Calculations on the decomposition of Al(CH3)3* to Al(CH3)2* + CH3* on CH3-covered Al/Ir-terminated IrAl(110) at 7.8 CH3/nm² (1.02 nm² cell) with optB88-vdW//rev-vdW-DF2 (remark: this method puts whole depositions too far uphill; an adsorbed state may be short-lived) yield a ΔE of reaction with adsorbates at infinite separation of 1.46 eV.